HISS gives tetragonal MnMoNbTa (P4mm) a theoretical bandgap energy of 0.00 eV.
hybrid DFT (HSE06) predicts that tetragonal Ga4NAs2Sb(100) (I-42m) (film 5.5 angstroms in thickness) has a theoretical bandgap energy of 0.00 eV.
MS-B86bl predicts that rhombohedral Au3Mg4As(10-10) (R-3m) (film 5.3 angstroms in thickness) has a theoretical bandgap energy of 0.00 eV.
DFT (PBEsol) predicts that monoclinic GaPtS (P2_1) has a theoretical bandgap energy of 0.20 eV.
hybrid DFT (HSE06) predicts that orthorhombic La4PSbAs2 (Cmmm) has a theoretical bandgap energy of 0.00 eV.
DFT-LDA gives monoclinic CrCu2Na2Te4 (C2/m) a theoretical bandgap energy of 0.00 eV.
DFT (PBEsol) predicts that Ta10W8CoRu (I4/mmm) has a theoretical bandgap energy of 0.00 eV.
DFT (PBEsol) gives orthorhombic Ag5SrSe4 (Immm) a theoretical bandgap energy of 0.00 eV.
DFT (r2SCAN) predicts that monoclinic TiNiLa2O6 (P2_1/c) (remark: doubtful: two programs disagree under PBEsol) has a theoretical bandgap energy of 2.36 eV.
DFT (r2SCAN) gives monoclinic Sn3CuNi3(010) (Cm) (film 4.0 angstroms in thickness) a theoretical bandgap energy of 0.00 eV.
DFT (r2SCAN) gives monoclinic KRbSe5 (Cm) a theoretical bandgap energy of 1.08 eV.
HISS predicts that the (001) surface of KBH4 (P42/nmc) (6.5 Å film) has a theoretical bandgap energy of 7.48 eV.
hybrid DFT (HSE06) predicts that tetragonal Fe4ScSi2(001) (P4_2/mnm) (film 9.3 angstroms in thickness) has a theoretical bandgap energy of 0.00 eV.
HSE12s predicts that tetragonal Ag5ZrMg4 (P4/mmm) has a theoretical bandgap energy of 0.00 eV.
DFT-LDA gives monoclinic Ti4S6TeSe (Cm) a theoretical bandgap energy of 0.00 eV.
DFT (PBEsol) gives a (001)-cut slab of RhIr2 (~11 Å thick, outermost Rh replaced by Au) a theoretical bandgap energy of 0.00 eV.